Computed values

A scandium–sulfur defect pair (Sc(Hf)–S(O)) in monoclinic hafnium dioxide (space group P21/c) (in its lowest form at each charge) was studied in HSE06 (remark: not checked against measurements), where its relaxation volume for q = -1, EF at the VBM equals 5.6 Å^3, its relaxation volume of the defect with charge -1, electron chemical potential at the CBM equals 5.5 Å^3, its change in formation energy per unit tensile biaxial strain in the (001) plane for charge state -1 with the Fermi level at the valence band maximum equals -290 meV/% and its dE^f/dε under [100] uniaxial tension, charge state -1, EF = EV equals -55 meV/%.
Within r²SCAN, an yttrium–calcium defect pair (Y(Al)–Ca(Al)) in alpha-aluminium oxide (in its lowest form at each charge) (remark: not checked against measurements) is found to have a relaxation volume for q = -1, EF at the VBM of 24.8 Å^3, a relaxation volume of the defect with charge -1, electron chemical potential at the CBM of 16.9 Å^3, a change in formation energy per unit tensile biaxial strain in the (001) plane for charge state -1 with the Fermi level at the valence band maximum of -904 meV/%, a dE_f/dε for uniaxial stress ∥ [100] (ε > 0 in tension, q = -1, EF = E_VBM, min. over orientations) of -336 meV/% and a max. dE_f/dε over orientations (uniaxial stress ∥ [100], tensile ε > 0, q = -1, EF = E_VBM) of -303 meV/%.
Within r²SCAN, a zirconium–carbon defect pair (Zr(Si)–C(Si)) in quartz (silicon(IV) oxide) (space group P3221) (in its lowest form at each charge) (remark: not checked against measurements) is found to have a defect relaxation volume for q = 0 of -2.0 Å^3, a dE_f/dε for biaxial strain in the (001) plane, tension positive, q = 0 of 1 meV/%, a rate of change of the formation energy with uniaxial-stress tensile strain along [100], q = 0, lowest value over orientations of -45 meV/% and a highest slope of formation energy vs. tensile strain among defect orientations, uniaxial stress along [100], charge 0 of 79 meV/%.